ScSn2 (I41/amd), r2SCAN structure
functional: HSE06
G/A (ballistic) across (001): 0.290 ×10¹⁵ S/m²
G/A (ballistic) across (100): 0.534 ×10¹⁵ S/m²
G/A (ballistic) across (110): 0.512 ×10¹⁵ S/m²
G/A (ballistic) across (101): 0.531 ×10¹⁵ S/m²
G/A (ballistic) across (111): 0.511 ×10¹⁵ S/m²

Ba2NiSi3 (P-62m, #189), r2SCAN-optimized geometry
functional: LAK
G/A (ballistic) across (0001): 0.414 ×10¹⁵ S/m²
G/A (ballistic) across (10-10): 0.109 ×10¹⁵ S/m²
G/A (ballistic) across (11-20): 0.110 ×10¹⁵ S/m²
G/A (ballistic) across (10-11): 0.388 ×10¹⁵ S/m²

ScNiP (Pnma), r2SCAN structure, axes b < a < c
functional: LAK
remark: its Fermi surface is small, so slight doping could change this greatly
G/A (ballistic) across (111): 0.0304 ×10¹⁵ S/m²

yttrium tetraboride (P4/mbm, #127), r2SCAN-optimized geometry
functional: PBEsol
G/A (ballistic) across (001): 0.328 ×10¹⁵ S/m²
G/A (ballistic) across (100): 0.205 ×10¹⁵ S/m²
G/A (ballistic) across (110): 0.200 ×10¹⁵ S/m²
G/A (ballistic) across (101): 0.297 ×10¹⁵ S/m²
G/A (ballistic) across (111): 0.278 ×10¹⁵ S/m²

fluorite-type cobalt disilicide (Fm-3m, #225)
functional: LAK
remark: not checked against measurements
G/A (ballistic) across (001): 0.781 ×10¹⁵ S/m²
G/A (ballistic) across (110): 0.794 ×10¹⁵ S/m²
G/A (ballistic) across (111): 0.819 ×10¹⁵ S/m²
mean ballistic G/A, averaged over all planes: 0.798 ×10¹⁵ S/m²

zirconium ruthenium phosphide (Pnma, #62), at the r2SCAN equilibrium geometry, lattice constants ordered b < a < c
functional: r2SCAN with spin–orbit coupling
G/A (ballistic) across (111): 0.419 ×10¹⁵ S/m²

CaCu4In (F-43m, #216)
functional: PBEsol
remark: not checked against measurements
G/A (ballistic) across (001): 0.613 ×10¹⁵ S/m²
G/A (ballistic) across (110): 0.665 ×10¹⁵ S/m²
G/A (ballistic) across (111): 0.656 ×10¹⁵ S/m²
mean ballistic G/A, averaged over all planes: 0.647 ×10¹⁵ S/m²

HfOs (Pm-3m), r2SCAN structure
functional: LAK
G/A (ballistic) across (001): 0.203 ×10¹⁵ S/m²
G/A (ballistic) across (110): 0.209 ×10¹⁵ S/m²
G/A (ballistic) across (111): 0.211 ×10¹⁵ S/m²

NbPd2 (Immm, #71)
functional: HSE06
remark: not checked against measurements
G/A (ballistic) across (111): 0.972 ×10¹⁵ S/m²
mean ballistic G/A, averaged over all planes: 0.855 ×10¹⁵ S/m²

LaZnGa (P63/mmc), r2SCAN structure
functional: LAK
G/A (ballistic) across (0001): 0.179 ×10¹⁵ S/m²
G/A (ballistic) across (10-10): 0.239 ×10¹⁵ S/m²
G/A (ballistic) across (11-20): 0.248 ×10¹⁵ S/m²
G/A (ballistic) across (10-11): 0.244 ×10¹⁵ S/m²

LaNi2AsN (Cmcm), r2SCAN structure, axes a < c < b
functional: LAK
G/A (ballistic) across (111): 0.542 ×10¹⁵ S/m²

B2 PdBe (Pm-3m, #221)
functional: LAK
remark: not checked against measurements; the lattice has imaginary phonons at 295 K in one or more functionals
G/A (ballistic) across (001): 0.934 ×10¹⁵ S/m²
G/A (ballistic) across (110): 0.920 ×10¹⁵ S/m²
G/A (ballistic) across (111): 0.954 ×10¹⁵ S/m²
mean ballistic G/A, averaged over all planes: 0.937 ×10¹⁵ S/m²

Y3AlC3 (Pmma, #51), at the r2SCAN equilibrium geometry, lattice constants ordered b < a < c
functional: r2SCAN
remark: without dispersion, so weakly bound layers or chains may lie too far apart
G/A (ballistic) across (111): 0.349 ×10¹⁵ S/m²

Bi2Ta3S6 (P63/mcm, #193), r2SCAN-optimized geometry
functional: r2SCAN with spin–orbit coupling
G/A (ballistic) across (0001): 0.105 ×10¹⁵ S/m²
G/A (ballistic) across (10-10): 0.194 ×10¹⁵ S/m²
G/A (ballistic) across (11-20): 0.198 ×10¹⁵ S/m²
G/A (ballistic) across (10-11): 0.193 ×10¹⁵ S/m²

Lu3Pd2Ga9 (Immm, #71), r²SCAN geometry, a < b < c setting
functional: PBEsol
G/A (ballistic) across (111): 0.234 ×10¹⁵ S/m²

ZrNiSi (Pnma), r2SCAN structure, axes b < a < c
functional: HSE06
G/A (ballistic) across (001): 0.0538 ×10¹⁵ S/m²
G/A (ballistic) across (100): 0.0434 ×10¹⁵ S/m²
G/A (ballistic) across (010): 0.0708 ×10¹⁵ S/m²
G/A (ballistic) across (110): 0.0669 ×10¹⁵ S/m²
G/A (ballistic) across (101): 0.0519 ×10¹⁵ S/m²
G/A (ballistic) across (011): 0.0687 ×10¹⁵ S/m²

YCoAl2 (Cmcm, #63), r2SCAN-optimized geometry with lattice parameters a < c < b
functional: HSE06
G/A (ballistic) across (111): 0.606 ×10¹⁵ S/m²

Cu4Al (P213), r2SCAN structure
functional: r2SCAN
G/A (ballistic) across (001): 0.419 ×10¹⁵ S/m²
G/A (ballistic) across (110): 0.417 ×10¹⁵ S/m²
G/A (ballistic) across (111): 0.427 ×10¹⁵ S/m²

SrAg (Pnma), r2SCAN structure, axes b < c < a
functional: r2SCAN with spin–orbit coupling
G/A (ballistic) across (001): 0.269 ×10¹⁵ S/m²
G/A (ballistic) across (100): 0.327 ×10¹⁵ S/m²
G/A (ballistic) across (010): 0.356 ×10¹⁵ S/m²
G/A (ballistic) across (110): 0.380 ×10¹⁵ S/m²
G/A (ballistic) across (101): 0.279 ×10¹⁵ S/m²
G/A (ballistic) across (011): 0.337 ×10¹⁵ S/m²

Y2Cu2In (P4/mbm, #127), r2SCAN-optimized geometry
functional: PBEsol
G/A (ballistic) across (001): 0.621 ×10¹⁵ S/m²
G/A (ballistic) across (100): 0.459 ×10¹⁵ S/m²
G/A (ballistic) across (110): 0.444 ×10¹⁵ S/m²
G/A (ballistic) across (101): 0.643 ×10¹⁵ S/m²
G/A (ballistic) across (111): 0.631 ×10¹⁵ S/m²

L12 TaIr3, r2SCAN-optimized geometry
functional: r2SCAN
G/A (ballistic) across (001): 0.560 ×10¹⁵ S/m²
G/A (ballistic) across (110): 0.531 ×10¹⁵ S/m²
G/A (ballistic) across (111): 0.542 ×10¹⁵ S/m²

Ba7Al13 (P-3m1, #164), r2SCAN-optimized geometry
functional: LAK
G/A (ballistic) across (0001): 0.0970 ×10¹⁵ S/m²
G/A (ballistic) across (10-10): 0.254 ×10¹⁵ S/m²
G/A (ballistic) across (11-20): 0.251 ×10¹⁵ S/m²
G/A (ballistic) across (10-11): 0.248 ×10¹⁵ S/m²

Heusler Ni2ZrGa, r2SCAN-optimized geometry
functional: LAK
remark: the lattice has imaginary phonons at 295 K in one or more functionals
G/A (ballistic) across (001): 0.664 ×10¹⁵ S/m²
G/A (ballistic) across (110): 0.718 ×10¹⁵ S/m²
G/A (ballistic) across (111): 0.763 ×10¹⁵ S/m²

HfPtGa (P-62c, #190), r2SCAN-optimized geometry
functional: r2SCAN
G/A (ballistic) across (0001): 0.303 ×10¹⁵ S/m²
G/A (ballistic) across (10-10): 0.115 ×10¹⁵ S/m²
G/A (ballistic) across (11-20): 0.120 ×10¹⁵ S/m²
G/A (ballistic) across (10-11): 0.216 ×10¹⁵ S/m²

Sc2MgGa2 (P4/mbm, #127), r2SCAN-optimized geometry
functional: HSE06
G/A (ballistic) across (001): 0.542 ×10¹⁵ S/m²
G/A (ballistic) across (100): 0.345 ×10¹⁵ S/m²
G/A (ballistic) across (110): 0.346 ×10¹⁵ S/m²
G/A (ballistic) across (101): 0.530 ×10¹⁵ S/m²
G/A (ballistic) across (111): 0.510 ×10¹⁵ S/m²

LaAu (Cmcm, #63), r2SCAN-optimized geometry with lattice parameters a < c < b
functional: r2SCAN with spin–orbit coupling
G/A (ballistic) across (111): 0.439 ×10¹⁵ S/m²

BaPtCd2 (Cmcm, #63), r2SCAN-optimized geometry with lattice parameters a < c < b
functional: HSE06
G/A (ballistic) across (001): 0.401 ×10¹⁵ S/m²
G/A (ballistic) across (100): 0.450 ×10¹⁵ S/m²
G/A (ballistic) across (010): 0.272 ×10¹⁵ S/m²
G/A (ballistic) across (110): 0.437 ×10¹⁵ S/m²
G/A (ballistic) across (101): 0.447 ×10¹⁵ S/m²
G/A (ballistic) across (011): 0.381 ×10¹⁵ S/m²

NiSbSe (P213, #198), r2SCAN-optimized geometry
functional: PBEsol
G/A (ballistic) across (001): 0.369 ×10¹⁵ S/m²
G/A (ballistic) across (110): 0.335 ×10¹⁵ S/m²
G/A (ballistic) across (111): 0.341 ×10¹⁵ S/m²

NiAs-type RhBi, r2SCAN-optimized geometry
functional: r2SCAN with spin–orbit coupling
remark: the lattice has imaginary phonons at 295 K in one or more functionals
G/A (ballistic) across (0001): 0.684 ×10¹⁵ S/m²
G/A (ballistic) across (10-10): 0.804 ×10¹⁵ S/m²
G/A (ballistic) across (11-20): 0.794 ×10¹⁵ S/m²
G/A (ballistic) across (10-11): 0.757 ×10¹⁵ S/m²

Y5Ni2Bi (I4/mcm, #140), r2SCAN-optimized geometry
functional: r2SCAN
G/A (ballistic) across (001): 0.237 ×10¹⁵ S/m²
G/A (ballistic) across (100): 0.246 ×10¹⁵ S/m²
G/A (ballistic) across (110): 0.236 ×10¹⁵ S/m²
G/A (ballistic) across (101): 0.254 ×10¹⁵ S/m²
G/A (ballistic) across (111): 0.244 ×10¹⁵ S/m²

Au2PbP2 (Cmcm), r2SCAN structure, axes a < c < b
functional: r2SCAN with spin–orbit coupling
G/A (ballistic) across (111): 0.447 ×10¹⁵ S/m²

YCu4Al8 (I4/mmm, #139), r2SCAN-optimized geometry
functional: r2SCAN
G/A (ballistic) across (001): 0.453 ×10¹⁵ S/m²
G/A (ballistic) across (100): 0.408 ×10¹⁵ S/m²
G/A (ballistic) across (110): 0.439 ×10¹⁵ S/m²
G/A (ballistic) across (101): 0.439 ×10¹⁵ S/m²
G/A (ballistic) across (111): 0.435 ×10¹⁵ S/m²